Simulation summary

* distorted cubic TaN(100) without adsorbates, surface Ta atom (bonded to 5 N, and to O of the adsorbate; 0.6 Å below the adsorbate-free surface's top heavy atom) beside intact adsorbed iPrOH, surface coverage 0.65 nm⁻²: PBEsol ΔSCF on r2SCAN+rVV10 geometries (remark: its lab check passed, but had no case like this; the thin slab distorts; the surface is metastable, as it has a lower form; the slab is probably too thin, so it may be 0.4 eV off) Ta 4f7/2 binding energy shift relative to the substrate peak -0.12 eV